Simulation summary

oxygen interstitial near the heterointerface of an amorphous HfO₂ film on amorphous InGaZn₄O₇, 1.0 Å from interface 2 in a-InGaZn₄O₇, bonded to 2 O for q = +2 and to 2 Hf + 1 Zn for q = -2 by HISS (remark: one site in one model; a metastable level in HSE06; the glass itself may hold the carrier; the defect moves or rebonds away from this site; not converged with the cell's size; its depth differs with its charge; the same calculation in HSE06 missed its lab check) => transition level above valence band of amorphous InGaZn4O7 (0/-1) 3.20 eV
interstitial In near the interface of amorphous Al2O3 on amorphous InGaZn4O7, 0.7 Å into the amorphous InGaZn4O7 from interface 2, bonded to 5 O at charge +3, bonded to 5 O at charge +1 by r²SCAN (remark: one site in one model; one charge is only metastable; the glass itself may hold the carrier; includes a wider rearrangement of the stack; the defect moves or rebonds away from this site; not converged with the cell's size; the same calculation in HSE06 missed its lab check) => transition level above valence band of amorphous InGaZn4O7 (+3/+1) 1.87 eV